Computed values

Compound & Space group & Case & Theory & Remark & Result \\
\hline
the reaction Ti(N(CH3)2)2Cl2* → Ti(CH3NCH2)(N(CH3)2)Cl2* + H* on Si-terminated C49-TiSi2(021) (axes a < c < b) & - & - & RPBE//rev-vdW-DF2 & the barrier may be too low, as DFT didn't follow the whole path & transition-state level on the energy profile, with the gas-phase reactant as zero 1.36 eV \\
transition state of the gas-phase ligand exchange TaH3Cp2 + SiH2Cl2 → TaH2Cp2Cl + SiH3Cl & - & along the singlet reaction coordinate & ωB97X-D3(BJ) & - & bond-forming Si···H distance 1.48 Å; Mayer bond index for the forming Si-H bond 0.75 \\
gaseous Zn(OEt)2 & - & name: diethoxozinc & G0W0@ωB97X-D3(BJ)//ωB97X-D3(BJ) & not checked against measurements & IE of occupied level 14, numbered from the top with degenerate levels merged 17.6 eV; IE of occupied level 15, numbered from the top with degenerate levels merged 20.2 eV; IE of occupied level 16, numbered from the top with degenerate levels merged 20.5 eV; IE of occupied level 17, numbered from the top with degenerate levels merged 24.0 eV; IE of occupied level 18, numbered from the top with degenerate levels merged 29.9 eV \\
Si–Si bond oxidation in SiH2F-SiH3 (Si cluster model) by aqueous ClO⁻ & - & stepwise oxidative pathway, 1 M etchant, 3 added explicit waters & DLPNO-CCSD(T)/CBS//B3LYP-D4 plus ωB97M-V/SMD solvation & this method missed its lab check; the change with temperature is unreliable; rough, as its top isn't a saddle; only the oxidant's O transfer was searched, and its Cl transfer may be much faster & log10 of the Eyring rate constant per bond (s⁻¹) at 80 °C and 1 M etchant 4.8 \\
bixbyite In2O3 & Ia-3 & Mg on In's site next to Mo on In's site, charge +2, on the In site with 6 O at 2.18 Å and the In site with 6 O at 2.13 to 2.23 Å & r²SCAN & such values missed their lab check & O 1s binding energy shift relative to defect-free bulk in the initial-state approximation (single atom 3.0 Å from the defect centre) 1.66 eV; initial-state O 1s core-level binding energy shift relative to the pristine crystal, averaged over 2 atoms at 3.5 Å from the defect center (lower value of 2 inequivalent site types at that distance) 0.04 eV; initial-state chemical shift of the oxygen 1s binding energy, referenced to the perfect lattice, for the atom with the higher value of 2 distinct kinds lying 3.5 Å from the centre of the defect 1.59 eV \\
surface reaction cyclo[C(CH3)(SiH3)CHCHCHCH]* → (MeCp)* + SiH3* over Si-terminated ZrSi2(021), axis setting c < a < b & - & - & harmonic transition-state theory on RPBE//rev-vdW-DF2 & the reactant is unbound in this method, so this means little & log10 of the forward rate constant in s⁻¹ at 200 °C 6.8; log10 of the forward rate constant in s⁻¹ at 300 °C 8.0; log10 of the forward rate constant in s⁻¹ at 400 °C 8.8 \\
amorphous In-Ga-Zn oxide (In:Ga:Zn = 10:1:1) & - & O atom (bonded to 2 In and 1 Zn; 3.23 Å from the defect) at an O vacancy with one H 2.5 Å away (charge -1; as H on metal; the missing O was bonded to 2 In and 1 Ga; the metals nearest to the vacant site are In at 1.4 Å, Ga at 1.6 Å, In at 2.2 Å, In at 3.2 Å and In at 3.5 Å) & HSE06 on r2SCAN geometries & such values missed their lab check; a learned potential made the glass; metals trap two of the electrons, and in HSE06 such forms are almost never as stable as charge +1 & ¹⁷O quadrupole coupling constant (C_Q) 4.41 MHz \\
aqueous oxidation of the Si-Sb bond of SiF3-SbH2 (a cluster model of antimony-doped silicon) by H2O2 & - & stepwise oxidative pathway, 1 M etchant, 3 added explicit waters & r2SCAN-D4/SMD//B3LYP-D4 & this method missed its lab check & Gibbs free energy of the reactant complex relative to the separated reactants at 25 °C 29.0 kJ mol⁻¹; Gibbs energy of activation for TS1 measured from the separated reactants (Si-O formation and H transfer, 25 °C) 24.0 kJ mol⁻¹; G(adduct intermediate) − G(separated reactants) at 25 °C 17.2 kJ mol⁻¹; G_rel of TS2 (Sb–O formation, Si–Sb and O–O scission, H-transfer, 25 °C, zero at isolated reactants) 6.9 kJ mol⁻¹; Gibbs free energy change from the separated reactants to the product complex at 25 °C -420.3 kJ mol⁻¹ \\
α-cristobalite SiO2(101) at a hydroxyl coverage of 4.9 nm⁻² (one OH per silanol Si) & - & reaction O-H* + BF3 → O-BF2* + HF (first ligand exchange), periodic cell with a 1.63 nm² cross section & r2SCAN+rVV10 & charges from the smooth valence density & Bader charge on the reacting B atom in the transition state 2.48 e; Bader charge on the reacting F atom in the transition state -0.83 e \\
an α-In2Se3-type monolayer of AlInSe3 (Se-Al-Se-In-Se from the bottom) & - & relaxed from a polar start, fourfold metal below and sixfold above & HSE06 on r2SCAN+rVV10 geometries & not checked against measurements; another form is lower than the polar one & VBM vs. upper vacuum level (at 0.12 of Γ→M) -6.775 eV; Γ-point CB edge position vs. top vacuum level -4.959 eV \\
surface reaction CHNH* → CH* + NH* on θ-phase CuAl2(101) (Al/Cu termination) & - & - & rev-vdW-DF2 & - & TS C···N distance (bond cleavage) 2.10 Å; transition-state imaginary-mode wavenumber with immobile slab atoms, sign dropped 323 cm-1; net adsorbate charge at the transition state from Bader analysis -2.43 e; zero-point energy correction to the forward activation energy -0.11 eV \\
bare TiN(100) & - & ordered monolayer of the phosphonic acid C18H39O3P (R-PO(OH)2 → RPO3H* + ½ H2, R = octadecyl), 3.74 molecules per nm², 1 per cell & rev-vdW-DF2 & this kind of calculation missed its lab check & SAM thickness (uncoated surface's top atom to molecules' top atom, H atoms excluded) 18.4 Å \\
barium and niobium co-doped ZrO2, monoclinic P21/c polymorph, 6.25% and 12.5% of cation sites respectively & - & fully relaxed Zr26Nb4Ba2O64 supercell, one special quasi-random structure & r2SCAN+rVV10 & not checked against measurements & mean optical dielectric constant 5.06 \\
one Mn atom adsorbed on a monolayer of h-BN & - & - & transition-state theory on PBEsol & the same calculation in r2SCAN+rVV10 missed its lab check on barriers; the search for paths was incomplete; the prefactor is assumed, and may be tenfold off; only a scale, as the barrier is under 3 kT & adatom hop rate per path along the easy diffusion direction at 25 °C 5.5e+12 s⁻¹; adatom hop rate per path along the easy diffusion direction at 100 °C 7.1e+12 s⁻¹; adatom hop rate per path along the easy diffusion direction at 250 °C 1e+13 s⁻¹; adatom hop rate per path along the easy diffusion direction at 400 °C 1.3e+13 s⁻¹ \\
bare, unpassivated NiSi(010) (space group No. 62, Pnma setting, b shortest) & - & C atom (bonded to 3 H and C; one of 6 alike) of intact adsorbed SiH2(NHtBu)2, areal coverage of 0.44 per square nanometer & RPBE ΔSCF on r2SCAN+rVV10 geometries & its lab check passed, but had no case like this; the thin slab distorts; the surface is metastable, as it has a lower form; the hole is probably overscreened in this small cell & C 1s core-level binding energy relative to EF (calibrated against one experimental peak) 285.60 eV \\
free-standing (100) slab of polar orthorhombic (Pca21) Hf0.5Zr0.5O2 with 6 cation layers & - & [001] polar axis, Hf and Zr on alternating atomic planes, H2O adsorbed on both surfaces at 3 per 26 Å² each & HSE06 on r2SCAN+rVV10 geometries & the same calculation in r2SCAN+rVV10 missed its lab check; the bare film is only metastable & ΔE per adsorbed H2O with respect to the clean film (negative when adsorption is favored) -0.936 eV \\